Computed values

crystal	symmetry	system	functional	remark	result
K2Hg2BiSb	P-6m2	-	MACE-MPA-0+D3(BJ) (machine-learned potential)	doubtful: it relaxed to a cell whose proportions differ from the given one's by over 8%	average volume per atom 33.0 Å3/atom
Mg3SnO4	Cm	on the lattice of Mg3ZnO4	PBEsol	-	mean NN distance 1.925 Å; average of the 5 shortest interatomic distances from the Sn site 2.234 Å
Hf1 S4 Sn1	Pmma, #51	-	PET-OMAD-S (machine-learned potential)	-	energy relative to the I-4m2 ordering -4.008 meV per atom
GaIn2N3	Cmcm	-	r²SCAN+rVV10	-	mass density 7.013 g/cm3; mean NN distance 2.042 Å; unit-cell edge length a 3.553 Å; lattice constant b 18.89 Å; c 4.819 Å; average of the 3 shortest interatomic distances from the In site 2.143 Å
Fe1 Pt1	Pm-3m, #221	-	PBEsol	not the ground state	DOS near E<sub>F</sub> (about ±0.2 eV) 1.394 states/eV per atom; average v<sub>F</sub> 3.166 10⁵ m/s; spin polarization around the Fermi energy -81.81 %; elastic constant C<sub>11</sub> 119.8 GPa; elastic constant C<sub>12</sub> 265.1 GPa; elastic constant C<sub>44</sub> 98.71 GPa
Ba1 Hf2 O6 Sr1	I-42m, #121	-	MACE-MPA-0 (machine-learned potential)	-	average volume per atom 14.4 Å3/atom
Ge3 V1	Pm-3n, #223	-	PBEsol	-	magnetic moment 0.38 μ_B/atom
HfZrO4	Pmmn	+3% uniaxial strain along [010]	PBE	-	longest Zr bond length in the first coordination shell 2.105 Å; average transverse strain -0.931 %
Al1 In2 O6 Y1	P3m1, #156	pressurized to 9 GPa	PBEsol	doubtful	directional harmonic mean hole mass ⟨1/m<sub>h</sub>*⟩⁻¹ 7.484 mₑ
O9 Sn1 Sr3 Zr2	Cmmm, #65	pressurized to 12 GPa	r²SCAN+rVV10	-	average volume per atom 13.1 Å3/atom
F2 Mn1 O2 V1	Ama2, #40	-	PBE+U	-	average volume per atom 12.1 Å3/atom
CsSrF3	Pm-3m	-	LDA	-	average volume per atom 20.1 Å3/atom
Al1 As1 In2 N2	Pm, #6	-	PBEsol	-	shortest N–neighbor distance in the first coordination shell 1.900 Å; longest N bond length in the first coordination shell 2.419 Å
Ni1 Pt1 Si2	P2<sub>1</sub>, #4	+2% equibiaxial strain in (001)	PBEsol	-	longest Pt bond length in the first coordination shell 2.874 Å; (001) out-of-plane strain -2.774 %
Sr2Cu2SiGe	Pmm2	+1% biaxial strain in the (001) plane	PET-MAD-S 1.6 (machine-learned potential)	-	average volume per atom 23.3 Å3/atom
ordered PdIn<sub>0.5</sub>Al<sub>1.5</sub>	Fmm2, #42	+2% equibiaxial strain in (100)	PBEsol	-	average volume per atom 17.3 Å3/atom